1. Mo5 Ti3 (space group C2/m, No. 12): GGA-PBEsol density of states within about 0.2 eV of the Fermi energy 0.972 states/eV per atom
2. Hf1 N6 Nb5 (space group P-6m2, No. 187), uniaxially strained by -1.2% along [11-20]: optB86b-vdW theoretical band gap 0.00 eV
3. Pb1 S4 Zn3 (space group R3m, No. 160): PET-OMAD-S (machine-learned potential) enthalpy of formation -0.65 eV per atom
4. Co1 Cr1 Fe1 Zn1 (space group F-43m, No. 216): PET-OMat-S (machine-learned potential) enthalpy of formation 0.21 eV per atom
5. SrCaGa2H2F8 (space group I4/mmm): PET-OMat-S (machine-learned potential) mean atomic volume 13.9 Å3/atom
6. Ga1 Ge2 Sb1 Te5 (space group P3m1, No. 156), ε_biax = -3% in the (0001) plane: LDA mean atomic volume 26.2 Å3/atom
7. Nb1 Ru4 Ta2 Ti1 (space group Cmmm, No. 65): PET-OMAD-S (machine-learned potential) enthalpy of formation -0.38 eV per atom
8. ScGe2InTe5 (space group P3m1): rev-vdW-DF2 mean atomic volume 29.0 Å3/atom
9. Al1 Fe1 N2 O8 (space group C2, No. 5): B3LYP theoretical band gap 3.28 eV
10. PdCu2Sn (space group P-6m2): GGA-PBEsol enthalpy of formation 0.08 eV per atom
11. Nb1 Ni6 Ta1 (space group Pmm2, No. 25): rSCAN mean atomic volume 12.0 Å3/atom
12. Mg3 Se4 Zn1 (space group C2/m, No. 12): GGA-PBEsol mean atomic volume 19.8 Å3/atom
13. C2 Si1 Zr1 (space group P6_3mc, No. 186): PET-MAD-S 1.6+D3(BJ) (machine-learned potential) elastic tensor component C44 55.37 GPa
14. S8 V1 W3 (space group Pmm2, No. 25): PBE+D3(BJ) mean atomic volume 17.1 Å3/atom
15. wurtzite GaN (space group P6_3mc, No. 186), ε_biax = +3% in the (0001) plane: GGA-PBEsol strain perpendicular to the (0001) plane -1.415 %
16. Cs1 F6 Hf1 Tl1 (space group P3m1, No. 156): WC enthalpy of formation -3.41 eV per atom